Calculated properties

1. MoCl4 on Si-terminated Mo3Si(110) with 8.9 preadsorbed Si atoms per nm², cell cross-section 1.35 nm^2: RPBE//rev-vdW-DF2 (remark: the same calculation in rev-vdW-DF2 missed its lab check on clean surfaces; it may split as it lands) change in adsorbate binding energy from the clean surface (positive = weakened, negative = strengthened) 0.93 eV
2. NH3 adsorbed on the (111) face of iridium already covered with 1.2 cyclopentadienyl ligands per square nanometer, cell cross-section 1.61 nm^2: rev-vdW-DF2 (remark: this method missed its lab check on clean surfaces; the clean surface's cell may differ in width) change in adsorbate binding energy from the clean surface (positive = weakened, negative = strengthened) 0.27 eV
3. Rh(cyclo[CCH2CH2CHCHCH2CH2CH]) adsorbed on Rh(211) precovered with 15.0 O atoms per nm², cell cross-section 1.07 nm^2: r2SCAN+rVV10//rev-vdW-DF2 (remark: the same calculation in rev-vdW-DF2 missed its lab check on clean surfaces; the surface itself rearranges; the search may have missed a lower arrangement of the layer; the clean surface was searched harder than the layer; the slab's lower magnetic state isn't used) change in adsorbate binding energy from the clean surface (positive = weakened, negative = strengthened) 1.62 eV
4. Ru(tmm)(CO)3 adsorbed on Ru(0001) precovered with 7.5 CO per nm², 1.59 nm² cell, tmm: trimethylenemethane: RPBE//rev-vdW-DF2 (remark: the same calculation in rev-vdW-DF2 missed its lab check on clean surfaces; an adsorbed state may be short-lived) change in adsorbate binding energy from the clean surface (positive = weakened, negative = strengthened) 2.46 eV